PBEsol ΔSCF on r²SCAN+rVV10 geometries run on amorphous Si2N2O with surface densities of 1.7 NH2, 3.4 OH and 3.4 NH per nm², In atom (bonded to 3 C, and to O of the surface) of intact adsorbed InMe3, coverage 0.85 per nm² (remark: its lab check passed, but had no case like this; one small patch, and a learned potential made the glass; the surface is metastable, as it has a lower form; its calibration, in a metal, may not carry over) finished: In 3d5/2 BE (vs. E_vac of the adsorbate-free surface, one-point calibration to experiment) = 448.81 eV
HSE06 ΔSCF on r²SCAN+rVV10 geometries run on hydroxylated bixbyite In2O3(111), with 3.4 bridging OH per nm², surface In atom (bonded to 5 O, and to N of the adsorbate; 1.3 Å below the adsorbate-free surface's top heavy atom; one of 2 alike) beside the adsorbed product of the step OH* + NH3 → NH2* + H2O, coverage 0.56 per nm² (remark: its calibration, in a metal, may not carry over; the product may have lower forms) finished: In 3d5/2 BE (vs. E_vac of the adsorbate-free surface, one-point calibration to experiment) = 448.39 eV
r²SCAN ΔSCF on r²SCAN+rVV10 geometries run on pristine TiN (100) facet, In atom (in CH3In; bonded to C, and to 2 Ti of the surface) of the adsorbed product of the step InMe2* → InMe* + Me* (earlier: InMe3 dissociates at its bond to Me), coverage 0.86 per nm² (remark: its lab check passed, but had no case like this; the program warned about the relaxation's electronic state; its calibration, in a metal, may not carry over; the product may have lower forms) finished: In 3d5/2 BE (vs. EF, one-point calibration to experiment) = 444.53 eV